Within LDA, magnesium mercury sulfide (Mg₃HgS₄) (space group P4̄3m) is found to have a formation energy of -1.21 eV per atom. TaNbAsP (space group Pc) was studied in OFR2, where its formation energy equals -0.83 eV per atom. Within HSE06, GaLaOSeS (space group P2₁/m) is found to have a formation energy of -2.00 eV per atom. Within PBEsol, intermetallic YRuIr (space group Imma) is found to have a formation energy of -0.54 eV per atom. Fr2PI3Br2 (space group Cm) was studied in PBEsol, where its formation energy equals -1.06 eV per atom. Within PBEsol, calcium titanium selenide (CaTi₂Se₅) (space group C2) is found to have a formation energy of -1.15 eV per atom. Within r2SCAN, SrPtAl3 (space group I4mm) is found to have a formation energy of -0.73 eV per atom. Within PBEsol, intermetallic SrLiBi (space group P6̄m2) is found to have a formation energy of -0.77 eV per atom. Bi₂AsSeS (space group C2/m) was studied in r2SCAN, where its formation energy equals -0.29 eV per atom. Within TM, lead aluminum zirconium oxide (PbAl₂ZrO₆) (space group P3̄m1) is found to have a formation energy of -2.59 eV per atom. Within HSE06, Zn₃Pb₃Te₅Se (space group Cm) (remark: doubtful: it includes the strain energy of another functional's geometry) is found to have a formation energy of -0.38 eV per atom. Within PBEsol, Ga4Al2NSb5 (space group P3m1) is found to have a formation energy of 0.06 eV per atom.